- Na2 Pt1 S2 (Cmc21): TASK calculated smallest direct gap 2.331 eV
- As1 Ge1 P1 Zn1 (Cc), (010) surface, thickness t = 3.9 Å: HSE06 calculated smallest direct gap 1.864 eV
- Hf3 S5 Te1 (P31m): mBEEF calculated smallest direct gap 1.575 eV
- BiInO3 (Pna21), (100) surface, 8.9 Å film: HSEsol calculated smallest direct gap 3.470 eV
- aluminum monoselenide (P63mc), freestanding sheet, 2L: rev-vdW-DF2 calculated smallest direct gap 2.473 eV
- Ba1 O3 Pd1 (C2/m), (010) surface, thickness t = 8.4 Å: PBEsol calculated smallest direct gap 1.070 eV
- Cs1 Li2 Sb1 (Pmmn), (100) surface, thickness t = 9.5 Å: HSE06 calculated smallest direct gap 1.819 eV
- RbTlI2 (R-3m), (10-10) surface, 8.7 Å film: HSE06 calculated smallest direct gap 3.316 eV